| crystal | space group | system | functional | remark | result |
|---|---|---|---|---|---|
| 3C-GaP | - | Ga vacancy, charge 0, spin 3/2, about Td symmetry, nucleus: Ga with 4 P at 2.36 Å, 7.16 Å from the atom with the most spin, mean of 4 alike | HSE06 | - | net spin within the atom's Voronoi cell 0.000 electrons |
| quartz (SiO2) | #154 | F substituting for O complexed with Sn substituting for Si, charge 0, spin 1/2, about C1 symmetry, nucleus: Si with 4 O at 1.59 to 1.62 Å, 3.31 Å from the atom with the most spin | PBEsol on HSE06 geometries | - | net spin within the atom's Voronoi cell 0.006 electrons |
| monoclinic HfO2 | P21/c | Mg on Hf's site next to a vacancy of O, charge +1, spin 1/2, on the O site with 3 Hf at a mean 2.08 Å, about C1 symmetry, nucleus: O with 1 Mg at 2.18 Å and 2 Hf at 2.18 to 2.28 Å, with the most spin | r2SCAN on HSE06 geometries | this charge is never the stable one | ¹⁷O NQCC -12.6 MHz; net spin within the atom's Voronoi cell 0.747 electrons |
| K6ZnBi5 | Pmmn | r2SCAN structure, axes a < c < b | HSE06 | without dispersion, so weakly bound layers or chains may lie too far apart; its Fermi surface is small, so slight doping could change this greatly | G/A (ballistic) across (001) 0.00393 ×10¹⁵ S/m²; G/A (ballistic) across (100) 0.0892 ×10¹⁵ S/m²; G/A (ballistic) across (010) 0.00627 ×10¹⁵ S/m²; G/A (ballistic) across (110) 0.0839 ×10¹⁵ S/m²; G/A (ballistic) across (101) 0.0805 ×10¹⁵ S/m²; G/A (ballistic) across (011) 0.00541 ×10¹⁵ S/m² |
| the reaction 2 PtCl2(CO)2(g) + 4 Si2Cl6(g) → Pt2Si(s) + 7 SiCl4(g) + 4 CO(g) | - | - | RPBE//rev-vdW-DF2 | this method missed its lab check, putting depositions too far uphill | reaction energy from total electronic energies -2.85 eV; reaction free energy at 200 °C with each gas at 1 bar -5.99 eV; reaction free energy at 300 °C with each gas at 1 bar -6.57 eV; reaction free energy at 400 °C with each gas at 1 bar -7.13 eV |
| hexagonal wurtzite AlN containing lanthanum on 25% of cation sites, arranged as whole columns along [0001] | - | σ = 0, Al36La12N48 supercell | PBEsol | - | longitudinal wave velocity along the c axis at constant electric displacement 8.13 km s⁻¹ |
| the gas-phase dissociative ionization e⁻ + RhCp(NCMe) → Rh(NCMe) + Cp⁺ + 2 e⁻ | - | NCMe: acetonitrile | PBE0-D3(BJ)//ωB97X-D3(BJ) | not checked against measurements | 0 K thermochemical threshold energy 11.28 eV |
| gas-phase reaction Co(MeCp)(CO)2 → Co(CO)2 + MeCp | - | - | a collision-limit estimate on CCSD(T)//PBE0-D3(BJ) | not checked against measurements; a large T1 diagnostic | upper-bound log10 k(p→∞) at 200 °C, with k in s⁻¹ -23.6; upper-bound log10 k(p→∞) at 300 °C, with k in s⁻¹ -16.0; upper-bound log10 k(p→∞) at 400 °C, with k in s⁻¹ -10.7 |
| hydroxylated MgO(111) with 13.1 bridging OH groups nm⁻² | - | reaction O-H* + MoO2Cl2 → O-MoO2Cl* + HCl (first ligand exchange), lateral cell area of 0.91 nm² | transition-state theory on ωB97M-V//r2SCAN+rVV10 | r2SCAN+rVV10 missed its lab check on barriers | log₁₀ of the first-order rate constant for reaction from the adsorbed state, in s⁻¹, at 100 °C 8.8; log₁₀ of the first-order rate constant for reaction from the adsorbed state, in s⁻¹, at 200 °C 9.6; log₁₀ of the first-order rate constant for reaction from the adsorbed state, in s⁻¹, at 300 °C 10.1; log₁₀ of the first-order rate constant for reaction from the adsorbed state, in s⁻¹, at 400 °C 10.5 |
| loss of Cl⁻ from AlCl2(NCO) on gas-phase electron attachment to leave neutral AlCl(NCO) | - | - | B2GP-PLYP-D3(BJ)//ωB97X-D3(BJ) | not checked against measurements | 0 K thermochemical threshold energy 1.45 eV |
| Al3Sc | Pm-3m | W on Al's site | r²SCAN | not checked against measurements | formation energy relative to the most stable W site in the extreme Al-rich limit, where a native defect has zero formation energy 1.56 eV; formation energy relative to the most stable W site in the extreme Sc-rich limit, where a native defect has zero formation energy 0.00 eV; E_f − E_f,min for W sites at mid-range chemical potentials 0.00 eV |
| gas-phase ion-pair dissociation e⁻ + WCl3(OH) → WCl2(OH)⁺ + Cl⁻ + e⁻ | - | - | ωB97M-V//ωB97X-D3(BJ) | not checked against measurements; a ground state's spin is unsure | 0 K thermochemical threshold energy 7.88 eV |